[DFT-r2SCAN] SrAu2ZnSn (I-4m2, No. 119), neutral tin antisite on the gold site, 25-site supercell: density of states within about 0.4 eV of the Fermi energy = 0.394 states/eV per atom
[DFT-PBEsol] SrAuF4 (I4/mcm, No. 140), chlorine atom occupying a fluorine lattice site, 1 out of 16: density of states within about 0.4 eV of the Fermi energy = 0.438 states/eV per atom
[AM05] Pd2NiAu (P4/mmm, No. 123), mercury atom occupying a gold lattice site, 1 out of 8: density of states within about 0.4 eV of the Fermi energy = 1.166 states/eV per atom, total spin moment ms of the cell = 9.861 μB, highest spin magnetic moment among all atomic sites = 0.827 μB
[DFT-HSE06] PtNi6Ge (P-6m2, No. 187), neutral hydrogen interstitial defect, 24-site supercell (remark: doubtful: the cells may be in different spin or electronic states, so their differences needn't come from the stated change): density of states within about 0.4 eV of the Fermi energy = 0.317 states/eV per atom, spin polarization near EF = -25.13 %, total spin moment ms of the cell = 13.81 μB, highest spin magnetic moment among all atomic sites = 0.853 μB